- 4H-carborundum, defect pair of silicon on the carbon site and scandium at the silicon position, 4H polytype, charge 0, spin 1/2, on the quasi-cubic site of C and the quasi-cubic site of Si, about C3v symmetry, nucleus: Si with 4 C at 1.88 to 1.96 Å, 6.77 Å from the atom with the most spin: PBEsol on HSE06 geometries (remark: the isotropic part lacks core polarization) isotropic ²⁹Si hyperfine coupling a -11.6 MHz, axial ²⁹Si hyperfine coupling b (A∥ = a + 2b) -1.42 MHz
- diamond cubic Si [Fd-3m], interstitial Mg, charge +1, spin 1/2, about Td symmetry, nucleus: Si with 4 Si at 2.35 to 2.36 Å, 9.74 Å from the atom with the most spin, mean of 12 alike: HSE06 (remark: probably depends on the cell's size; sensitive to the k-mesh; the isotropic part lacks core polarization) isotropic ²⁹Si hyperfine coupling a -3.93 MHz, axial ²⁹Si hyperfine coupling b (A∥ = a + 2b) -0.26 MHz